First-principles data

YCl2(NH3) + Cl⁻ channel of DEA to gaseous YCl3(NH3) | r²SCAN-D4//ωB97X-D3(BJ) (remark: not checked against measurements) | thermochemical threshold energy at 0 K: 2.07 eV
gas-phase ion-pair formation e⁻ + BMe2(NMe3) → BMe2⁻ + NMe3⁺ + e⁻ | CCSD(T)//ωB97X-D3(BJ) (remark: not checked against measurements) | thermochemical threshold energy at 0 K: 8.78 eV
Co_Al substitution at the CSL Σ5 (310)[001] symmetric tilt boundary in θ CuAl2, one solute per 0.91 nm² of boundary area | RPBE (remark: not checked against measurements; a lower, rearranged form isn't counted) | Rice-Wang change in the work of separation per solute atom (negative if embrittling) (solute at its most stable site on either fracture surface): 0.66 eV
the gas-phase ligand exchange HfI4 + SiH3N(CH3)2 → Hf(N(CH3)2)I3 + SiH3I | transition-state theory with Eckart tunneling on r²SCAN-D4//ωB97X-D3(BJ) (remark: not checked against measurements) | log10 of the rate constant in cm³ molecule⁻¹ s⁻¹ (100 °C, high-pressure limit): -22.1 | log10 of the rate constant in cm³ molecule⁻¹ s⁻¹ (200 °C, high-pressure limit): -20.7 | log10 of the rate constant in cm³ molecule⁻¹ s⁻¹ (300 °C, high-pressure limit): -19.8 | log10 of the rate constant in cm³ molecule⁻¹ s⁻¹ (400 °C, high-pressure limit): -19.1
hydroxylated wurtzite ZnO(0001), with 5.6 bridging OH per nm², reaction O-H* + SiH2Cl2 → O-SiH2Cl* + HCl (first ligand exchange), 1.08 nm² cell | ωB97M-V//r²SCAN+rVV10 (remark: r2SCAN+rVV10 missed its lab check on barriers; a more strongly bound state lies off this path; the polar slab has an unscreened field; the products lie above the transition state; the saddle covers only part of the step) | activation barrier (from the adsorbed state): 0.41 eV
an isolated pair of neutral Sc and Pt atoms, lowest electronic state found, relative to the separate atoms | scalar-relativistic LDA (remark: not checked against measurements; lacks spin-orbit coupling, which matters here) | interaction energy (1.6 Å apart): 0.037 eV | interaction energy (1.8 Å apart): -5.106 eV | interaction energy (2 Å apart): -6.710 eV
gaseous Mo(dmae)2, name: bis(2-dimethylaminoethoxo)molybdenum | ωB97M-V without VV10//ωB97X-D3(BJ) (remark: not checked against measurements; a ground state's spin is unsure) | mean static electronic polarizability: 24.2 Å³
a-InGaZnO (In:Ga:Zn = 2:2:1), In atom (bonded to 5 O at 2.02 to 2.27 Å) (the lower in coupling of 2 such), sample 4, generated by quenching, no defect introduced | LAK on r²SCAN geometries (remark: such values missed their lab check, which had only other elements; a learned potential made the glass) | quadrupole coupling C_Q of ¹¹⁵In: 151 MHz
hydroxylated monoclinic ZrO2(-111) facet bearing 4.5 bridging OH groups per square nanometer, reaction O-H* + HfCl4 → O-HfCl3* + HCl at a full inhibitor layer of butanal (bound by butanal + H* → C4H9O*; 3.0 per nm²), less one molecule per cell,, supercell area of 1.33 nm² | r²SCAN+rVV10 (remark: not checked against measurements; from a constrained structure, not a true saddle; the true top may be higher) | transition-state energy (relative to the separated reactants): -2.47 eV | activation barrier (from the adsorbed state): 0.47 eV | shift of the transition-state energy by the inhibitor (inhibited less uninhibited surface, each at its best site): -0.11 eV
low-density a-InGaZnO4 model with ρ = 4.75 g·cm⁻³, O atom (bonded to 1 In, 1 Ga and 1 Zn; 3.71 Å from the defect) at an O vacancy (charge +2; the missing O was bonded to 2 In and 1 Ga; nearest metals Ga at 1.7 Å, In at 2.5 Å, In at 2.7 Å, Zn at 3.1 Å and In at 3.4 Å) | r2SCAN meta-GGA (remark: such values missed their lab check; a learned potential made the glass) | quadrupole coupling C_Q of ¹⁷O: 6.16 MHz | field-gradient asymmetry η: 0.65
the reaction SiI2CH2CHCH2* → CH2CHCH2* + SiI2* on Ni/Si-terminated NiSi(111) | r²SCAN+rVV10//rev-vdW-DF2 (remark: the same calculation in rev-vdW-DF2 missed its lab check; no saddle was found on the path) | energy of the proposed path's top above the adsorbed reactant: 1.40 eV
gadolinium-doped wurtzite AlN (33.3% of cation sites), (0001) layer biaxially strained by -1%, one quasi-random Al32Gd16N48 structure, one polar domain | r²SCAN+rVV10 | clamped-ion piezoelectric constant e33: -0.65 C/m² | internal-strain part of the piezoelectric constant e33: 2.23 C/m² | clamped-ion elastic constant C33: 367 GPa
a-Ta2O5 with a surface OH coverage of 4.7 per nm², reaction HfCp(OMe)3 → Hf(C5H5)(OMe)2* + OMe* (HfCp(OMe)3 = (cyclopentadienyl)trimethoxohafnium), supercell area of 1.27 nm² | optB88-vdW//r²SCAN+rVV10 (remark: r2SCAN+rVV10 missed its lab check on barriers; crowded by its periodic images; includes a rearrangement of the surface; one patch of a glass that a learned potential made; the saddle may be that of another motion; the slab has a lower form) | activation barrier (from the adsorbed state): 0.46 eV
ordered Ge0.25Si0.75 (P-4m2, no. 115), Zn replacing Ge, ordered alloy, chemical potentials referenced to the elemental phases | r²SCAN with HSE06 band edges (remark: not checked against measurements) | formation energy with Fermi level in mid gap: 1.96 eV | most stable charge with Fermi level in mid gap: -2 e
(100)-oriented β-ZrF4 surface, reaction Zr(NMe2)* + F* + HNMe2(g) → Zr(NMe2)2* + HF(g) at a top Zr atom (originally bonded to 6 F), cell area 1.54 nm² | r²SCAN+rVV10 (remark: not checked against measurements; a state may be metastable) | reaction energy of the ligand's uptake: 1.09 eV
Pt (111), bare, tetrakis(dimethylamido)hafnium adsorbed on a full inhibitor layer of trimethoxy(propyl)silane (bound by Si(nPr)(OMe)3 → SiC6H15O3* + ½ H2; 1.8 per nm²), less one molecule per cell,, supercell area of 1.67 nm² | transition-state theory on r²SCAN+rVV10 (remark: not checked against measurements; with estimated vibrations) | Arrhenius activation energy of molecular desorption (250 °C): 3.53 eV | log10 of the prefactor of molecular desorption in s⁻¹ (250 °C): 23.0 | log10 of the rate constant of molecular desorption in s⁻¹ (150 °C): -19.1 | log10 of the rate constant of molecular desorption in s⁻¹ (250 °C): -11.1 | log10 of the rate constant of molecular desorption in s⁻¹ (350 °C): -5.6
adsorbed SiH on Rh(111) | optB88-vdW//rev-vdW-DF2 (remark: the same calculation in rev-vdW-DF2 missed its lab check) | formation energy (against SiH4(g) and H2(g)): -1.73 eV
monoclinic hafnia (P2_1/c, no. 14), Zr replacing Hf, M_tot = 0 μ_B at q = 0, M_tot = 1 μ_B at q = -1 | HISS (remark: the host also self-traps holes; such values missed their lab check) | vertical emission energy if radiative (hole capture at charge -1): 5.33 eV
tungsten carbide (P-6m2, no. 187), free-standing (10-10) slab, 1.26 nm thick,, C-terminated upper face, dissimilar lower face, 10 atomic layers | RPBE on rescaled r²SCAN geometries (remark: functionals differ widely on its moments) | density of states at the Fermi level: 0.370 states/(eV atom)
ABC-type thermal ALD of Ru on Ru(0001) (A = Ru(acac)3, B = O2, C = NH3), doses: 10 Pa for 2 s then 100 Pa for 10 s then 100 Pa for 10 s, with 5 s purges, acac: acetylacetonate | a mean-field microkinetic model on r²SCAN+rVV10//rev-vdW-DF2 (worse than guessing on published processes) (remark: this model missed its lab check; the model has no sink for the precursor's carbon, so any that stays limits growth; no sign that the precursor is stable) | highest temperature of the ALD window (scanned from 50 to 400 °C): 400 °C
NbS (P-6m2), r2SCAN structure | HSE06 + Boltzmann transport with a constant mean free path (remark: not checked against measurements) | transverse orbital magnetoresistance Δρ/ρ (averaged over three axes, with field times mean free path at 100 T nm): 0.38 % | transverse orbital magnetoresistance Δρ/ρ (averaged over three axes, with field times mean free path at 1000 T nm): 17 % | longitudinal orbital magnetoresistance Δρ/ρ (averaged over three axes, with field times mean free path at 100 T nm): 0.21 % | longitudinal orbital magnetoresistance Δρ/ρ (averaged over three axes, with field times mean free path at 1000 T nm): 11 %
a-InGaZnO (In:Ga:Zn = 5:1:6), O atom (neighbours Zn at 1.98 Å (which has 5 O), Zn at 1.99 Å (5 O), Zn at 2.00 Å (5 O), In at 2.12 Å (5 O)), non-defective cell, melt-quench realization 4, spectrum broadened by 1 eV, photon energies calibrated using the experimental ZnO peak | r²SCAN with a full core hole (remark: not checked against measurements; a learned potential made the glass) | peak cross-section of the O K-edge absorption (1st of 3 peaks): 1.18 Mb | peak cross-section of the O K-edge absorption (2nd of 3 peaks): 0.47 Mb | peak cross-section of the O K-edge absorption (3rd of 3 peaks): 0.49 Mb
a-SiO2 with a surface OH coverage of 4.1 per nm², reaction Ru(PhEt)(Et-chd) → Ru(PhEt)* + Et-chd (Ru(PhEt)(Et-chd) = (1-ethyl-1,4-cyclohexadiene)(ethylbenzene)ruthenium) at a full inhibitor layer of trimethoxy(propyl)silane (bound by Si(nPr)(OMe)3 + H* → SiC5H13O2* + CH4O; 2.8 per nm²), supercell area of 1.45 nm² | optB88-vdW//r²SCAN+rVV10 (remark: not checked against measurements; from a constrained structure, not a true saddle; one patch of a glass that a learned potential made; the slab has a lower form) | transition-state energy (relative to the separated reactants): 5.10 eV | shift of the transition-state energy by the inhibitor (inhibited less uninhibited surface, each at its best site): 5.13 eV
monolayer MoSe2 on a polar monolayer of α-In2Se3-type Ga2Se3, 2×2 on √3×√3 cells, rotated by 30°, the polar layer strained to fit, the polar layer's dipole away from MoSe2, which lies on its sixfold side | r²SCAN+rVV10 (remark: not checked against measurements) | valence band maximum relative to the vacuum above (at K in the supercell's folded zone): -5.585 eV | share of the valence band maximum on layer 1 from the bottom: 0.00 % | share of the valence band maximum on layer 2 from the bottom: 100 % | conduction band minimum relative to the vacuum above (at Γ in the supercell's folded zone): -4.959 eV | share of the conduction band minimum on layer 1 from the bottom: 94 % | share of the conduction band minimum on layer 2 from the bottom: 6 %
Heusler Ni2TaAl | RPBE + Boltzmann transport with electron-phonon scattering (remark: the same calculation in r2SCAN missed its lab check; the lattice has imaginary phonons at 295 K in one or more functionals) | phonon-limited resistivity at 295 K: 62.2 μΩ cm | electron mean free path at 295 K, as ρλ over the phonon-limited resistivity: 1.98 nm
ordered In0.75Al0.25As (P-43m, no. 215), W at an interstitial site, ordered phase of the alloy | r²SCAN+rVV10 with HSE06 band edges (remark: a lower state may be missing; spin-orbit coupling matters here, and is left out; less sure for a partly filled d or f shell) | transition level above valence band (+3/+2): 0.42 eV | transition level below conduction band (+3/+2): 0.62 eV | transition level above valence band (+2/+1): 0.66 eV | transition level below conduction band (+2/+1): 0.38 eV | transition level above valence band (+1/0): 1.02 eV | transition level below conduction band (+1/0): 0.02 eV
otherwise H-terminated Si(110), band of the bend of SiH bonded to three Si (2 modes per cell) at the reacting site after the step SiH3* → SiH* + H2(g) (at two bonded surface atoms (Ge-SiH3 and Ge-H)), simulation cell of 1.3 nm² | rev-vdW-DF2 (remark: not checked against measurements; the product may have lower forms) | infrared intensity (per cell, field normal to the surface): 1.5 km/mol
partially F-terminated AlN(0001) (three F to every four top Al atoms), surface N atom (bonded to 4 Al; 2.2 Å below the surface's top heavy atom; one of 7 alike) | HSE06 ΔSCF on r²SCAN+rVV10 geometries (remark: its lab check passed, but had no case like this; the slab has an unscreened polarization field; the slab's own field lowers the top's lines by roughly 0.55 eV against the substrate's) | core-level N 1s binding-energy shift (relative to the substrate's own line): 0.07 eV
magnesium-doped wurtzite ZnO (66.7% of cation sites), (0001) layer biaxially strained by +1%, one Mg32Zn16O48 quasirandom cell, no configurational averaging | DFT-LDA (remark: not checked against measurements) | static permittivity perpendicular to c (at fixed strain): 6.44 | static permittivity along c (at fixed strain): 7.99
2H-MoSe2 (P63/mmc) with N on 6.25% of the Se sites (2.0×10²¹ cm⁻³), bulk layered crystal, periodic array of neutral dopants, at the undoped r2SCAN+rVV10 lattice, no spin-orbit coupling | HSE06 on r²SCAN+rVV10 geometries (remark: not checked against measurements; its carriers are neither clearly free nor bound; the valence band edge is ill-defined) | theoretical mean energy of the impurity band in the gap (above the valence band edge): 0.26 eV | theoretical bottom of the impurity band in the gap (above the valence band edge): -0.26 eV | theoretical top of the impurity band in the gap (above the valence band edge): 1.40 eV | filling of the impurity band in the gap: 50 % | share on N of the impurity band in the gap: 10 % | share on N's neighbors of the impurity band in the gap: 60 %
Al(CH3CH(CH2)CH3)Cl2 fragment on the aluminum-terminated Al3Ta(110) surface | r²SCAN+rVV10//rev-vdW-DF2 (remark: the same calculation in rev-vdW-DF2 missed its lab check on binding energies) | harmonic free energy of adsorption at 10 Pa (200 °C): -0.86 eV | harmonic free energy of adsorption at 10 Pa (300 °C): -0.58 eV | harmonic free energy of adsorption at 10 Pa (400 °C): -0.29 eV
the reaction Ir(CH2CHCH2)* + O* → Ir* + CH2CH(CH2)O* on Ir(111) | RPBE//rev-vdW-DF2 (remark: this method puts whole depositions too far uphill) | reaction energy (each species adsorbed separately): 1.40 eV